Computed values

InCo$_6$Y$_{12}$ in Im$\bar{3}$ by r²SCAN => cell volume per atom 24 Å³/atom
Ag$_2$PSe$_4$ in Cmcm by r²SCAN => Ag-site V$_{zz}$ -5.17 ×10²¹ V/m², Ag quadrupolar asymmetry parameter η$_Q$ 0.38, P-site V$_{zz}$ -2.22 ×10²¹ V/m², P quadrupolar asymmetry parameter η$_Q$ 0.56
CuFeCs$_2$H$_6$ in P$\bar{3}$m1 by r²SCAN => m$_e$* (DOS) 4.5 m0, conduction band effective density of states N$_c$ at 300 K 2.4e+20 cm^-3, energy of the next same-spin conduction band above the lowest conduction band 0.48 eV, m$_h$* 7.1 m0, hole density-of-states effective mass 14 m0, VB effective density of states at 300 K 1.3e+21 cm^-3
Eu$_3$S$_2$F$_4$ in I4/mmm by r²SCAN => density 6.43 g cm⁻³
MoO$_2$Cl$_2$·H$_2$O in Pmn2$_1$ by r2SCAN+rVV10 => E$_{form}$ -1.4 eV per atom [measured: MoO2Cl2(H2O) (phase not stated): formation enthalpy -1028.8 kJ/mol]
Sn$_2$NiHf$_6$ in P$\bar{6}$2m by r²SCAN => interband imaginary permittivity ε″ at 3 eV 12, interband imaginary permittivity ε″ at 5 eV 8.7
CsSmMgTe3 in Cmcm by r2SCAN+rVV10 => m$_e$*[100] 0.27 m0, electron effective mass m$_e$* along the c direction 0.91 m0, effective mass of electrons along the crystallographic b axis 1.6 m0
Al$_4$Fe$_7$Ge$_6$ in Im$\bar{3}$m by r²SCAN => stiffness coefficient c$_{11}$ 240 GPa, stiffness coefficient c$_{12}$ 86.1 GPa, stiffness coefficient c$_{44}$ 73.3 GPa